Within RPBE//rev-vdW-DF2, C–O bond scission in CO* to give C* + O* on the Rh(111) surface precovered with 9.9 CO/nm² (simulation cell of 1.01 nm² in the surface plane) is found to have an activation energy (E<sub>a</sub>) relative to the adsorbed reactant state of 3.75 eV, a reverse barrier referenced to the products adsorbed separately of 1.87 eV, a saddle-point energy with respect to the gaseous reactant of 3.04 eV and a transition-state energy relative to that on the clean surface, both referenced to the gas phase of 1.58 eV. Within r2SCAN+rVV10 on rev-vdW-DF2 geometries, an ordered monolayer of the silanetriol C8H20O3Si (O-H* + R-Si(OH)3 → O-Si(OH)2R* + H2O, R = octyl) on 4H-SiC(0001), with one OH on each top Si atom (4.07 molecules per nm², 1 per cell) (remark: not checked against measurements; on the hexagonally stacked one of this polytype's two terraces; the silanes aren't cross-linked) is found to have an energy change per molecule on reaction of the gas with the uncoated surface (negative if energy is released) of -1.04 eV. A Ga atom (bonded to 4 O; 3.18 Å from the defect) at interstitial H (charge -1; as H on metal; nearest metals Ga at 1.6 Å, Ga at 2.2 Å, Ga at 2.5 Å, Ga at 2.6 Å and Ga at 3.2 Å) in amorphous Ga<sub>2</sub>O<sub>3</sub> was studied in r²SCAN (remark: not checked against measurements; a learned potential made the glass; usually not the lowest form at this charge; includes a lasting rearrangement of the glass; without the cell's charged background, about 0.2 eV higher per unit of positive charge; with the core hole its sign may differ), where its initial-state Ga 1s core-level binding energy shift relative to the Ga average in the defect-free film equals -0.40 eV and its initial-state contribution to the Ga 1s binding energy shift, referenced to the same atom with no defect present equals -0.30 eV. Within DLPNO-CCSD(T)/CBS//B3LYP-D4 plus ωB97M-V/SMD solvation, the acidic hydrolysis of SiH<sub>3</sub>-F with H<sub>3</sub>O⁺ in aqueous solution (Si–F bond scission) (explicit solvation by 3 further H2O, 1 mol dm⁻³ etchant, by an associative mechanism) (remark: this method missed its lab check; probably too high, as the hydronium must stay beside the bond) is found to have a relative Gibbs energy of the pre-reactive complex (25 °C, separated reactants as zero) of 34.0 kJ/mol, a ΔG(separated reactants → intermediate adduct) at 25 °C of 51.1 kJ/mol, a relative Gibbs energy of TS2 (Si-F cleavage and H transfer, 25 °C, separated reactants = 0) of 79.7 kJ/mol and a Gibbs free energy change from the separated reactants to the product complex at 25 °C of 68.4 kJ/mol.